Calculated properties

PET-OMat-S+D3(BJ) (machine-learned potential) gives the (100) surface plane of VNa2KO4 (I-42m, #121) (5.7 Å thin film) a γ_surf of 0.64 J/m².

MACE-MPA-0 (machine-learned potential) gives the (100) surface of K3InBr4 (I4/mmm) (16.3 Å film) a γ_surf of 0.09 J/m².

r2SCAN+D3(BJ)-ATM predicts that the (100) surface plane of Al3V5 (I4/mmm, #139) (9.1 Å thin film) has a γ_surf of 2.43 J/m².

r²SCAN predicts that the (010) surface of Cd4ZnTe5 (Cm) (9.0 Å film) has a γ_surf of 0.26 J/m².

HSE06 predicts that the (100) surface of SrAuCuGe2 (I-4m2) (8.7 Å film) (remark: doubtful: it includes the strain energy of another functional's geometry) has a γ_surf of 0.91 J/m².

MACE-MPA-0 (machine-learned potential) predicts that the (001) surface plane of Zn2AuLa (Cmcm, #63) (13.5 Å thin film) has a γ_surf of 0.93 J/m².

PET-OMat-S (machine-learned potential) gives the (100) surface plane of Cu3Ni4Ti (I4/mmm, #139) (5.5 Å thin film) a γ_surf of 2.07 J/m².

HSE06 gives the (110) surface plane of In5NiRh4 (P4/mmm, #123) (4.4 Å thin film) (remark: doubtful: it includes the strain energy of another functional's geometry) a γ_surf of 1.33 J/m².

r²SCAN predicts that the (100) surface of VPd7 (I4/mmm) (5.8 Å film) has a γ_surf of 1.81 J/m².

PET-OMat-S (machine-learned potential) gives the (100) surface plane of Pd2Ca4N (I4/mmm, #139) (9.3 Å thin film) a γ_surf of 0.53 J/m².

HSE12s gives the (11-20) surface plane of ordered Cd0.5Hg0.5S (P3m1, #156) (4.1 Å thin film) (remark: doubtful: it includes the strain energy of another functional's geometry) a γ_surf of 0.24 J/m².

vdW-DF-cx predicts that the (11-20) surface plane of NiCo3Rh2 (P3m1, #156) (5.1 Å thin film) (remark: doubtful: it includes the strain energy of another functional's geometry) has a γ_surf of 3.12 J/m².

LDA gives the (0001) surface plane of alpha-hafnium metal (15.0 Å thin film) a γ_surf of 1.95 J/m².

optPBE-vdW gives the (10-10) surface plane of Zn3S2Te (P63mc, #186) (3.4 Å thin film) (remark: doubtful: it includes the strain energy of another functional's geometry) a γ_surf of 0.49 J/m².

HSE03 predicts that the (110) surface plane of NiRh8 (I4/mmm, #139) (16.9 Å thin film) (remark: doubtful: it includes the strain energy of another functional's geometry) has a γ_surf of 2.54 J/m².

r²SCAN predicts that the (100) surface of Y3Sc2InN6 (C2/m) (15.0 Å film) has a γ_surf of 2.56 J/m².

PET-OMAD-S (machine-learned potential) predicts that the (111) surface plane of Ga3Y (Pm-3m, #221) (9.7 Å thin film) has a γ_surf of 0.96 J/m².

PBEsol predicts that the (100) surface plane of ZnCd4STe4 (Imm2, #44) (8.9 Å thin film) (remark: doubtful: the cells may differ in a second way, such as a distortion that only some of them made, so their differences needn't come from the stated change) has a γ_surf of 0.28 J/m².

EAM (force field) gives the (110) surface plane of TaTiMg (P4/nmm, #129) (6.9 Å thin film) a γ_surf of 1.17 J/m².

HISS gives the (100) surface plane of TiZnBaSe4 (P4/nbm, #125) (12.2 Å thin film) (remark: doubtful: it includes the strain energy of another functional's geometry) a γ_surf of 0.21 J/m².

r²SCAN predicts that the (010) surface plane of MnCaF6 (C2/m, #12) (11.4 Å thin film) has a γ_surf of 0.62 J/m².

r2SCAN+rVV10 gives the (010) surface plane of ReCoSr2O6 (P21/c, #14) (11.0 Å thin film) (remark: not the ground state; doubtful: it includes the strain energy of another functional's geometry) a γ_surf of 1.52 J/m².

r2SCAN+SOC gives the (100) surface plane of ZnTa2Ti2 (Fmmm, #69) (5.2 Å thin film) a γ_surf of 2.21 J/m².

HSE06 predicts that the (110) surface plane of IrV2Ti (Ama2, #40) (5.9 Å thin film) (remark: doubtful: it includes the strain energy of another functional's geometry) has a γ_surf of 3.17 J/m².

SevenNet-0 (machine-learned potential) predicts that the (11-20) surface of Zr3O (P6322) (11.2 Å film) has a γ_surf of 1.85 J/m².

LDA predicts that the (110) surface plane of Ti6C5 (C2/m, #12) (8.7 Å thin film) (remark: doubtful: it includes the strain energy of another functional's geometry) has a γ_surf of 3.12 J/m².

r²SCAN predicts that the (100) surface plane of Sn6Au2Pd (C2/m, #12) (10.1 Å thin film) has a γ_surf of 0.68 J/m².

PBEsol+D3 predicts that the (11-20) surface plane of CsO3Br (R3m, #160) (9.7 Å thin film) (remark: doubtful: it includes the strain energy of another functional's geometry) has a γ_surf of 0.37 J/m².

MEAM (force field) predicts that the (10-10) surface plane of triiron aluminide (P63/mmc, #194) (8.8 Å thin film) has a γ_surf of 1.94 J/m².

HSE06 gives the (110) surface plane of Al3Fe4Ta (P4/mmm, #123) (8.3 Å thin film) (remark: doubtful: it includes the strain energy of another functional's geometry) a γ_surf of 1.24 J/m².

r²SCAN gives the (11-20) surface plane of ordered ScSe0.5S0.5 (P63/mmc, #194) (5.5 Å thin film) a γ_surf of 1.08 J/m².

PBEsol gives the (001) surface plane of NiPd2 (Immm, #71) (12.2 Å thin film) a γ_surf of 2.08 J/m².